Computed values

* Au2 Si2 Sr1 (I4/mmm): DFT-PBEsol resistivity at 300 K 15 μΩ cm
* Hf1 S3 Te1 Zr1 (P3m1): r²SCAN+D3(BJ) volume 24 Å³/atom
* As1 Rb1 S2 (Cc): DFT-PBEsol bulk modulus 12 GPa
* Al2 Ca3 Ga1 O14 Si2 Ta1 (C2): r²SCAN+rVV10 (remark: doubtful: it includes the strain energy of another functional's geometry) energy of mixing from Ca3Ga3Si2TaO14 and Ca3Al3Si2TaO14 in the P321 structure 0.393 meV/atom
* H4 N1 Na1 S4 W1 (I-4): HSE06+D3 calculated band gap 2.7 eV
* Ba1 C4 Mg3 N8 (R-3m): DFT-PBEsol (remark: doubtful: the cell and its end members may not have kept one structure) energy of mixing from MgCN2 and BaCN2 in the R-3m structure 99.27 meV/atom
* B2 Ba2 Ca1 S2 Se4 (P-1): DFT-PBEsol (remark: doubtful) electron effective mass 0.91 m_e
* CuNbAl2 (P4/mmm), on the lattice of TiNbAl2: OFR2 density of states within about 0.2 eV of the Fermi level 0.298 states/eV per atom, mean Fermi velocity 5.489 10⁵ m/s